Calculated properties

We ran r2SCAN+rVV10 on SrSe₂ (space group C2/c, monoclinic) and found that its nearest neighbours (Se–Se) is 2.43 Å and its nearest neighbours (Sr–Se) is 3.12 Å.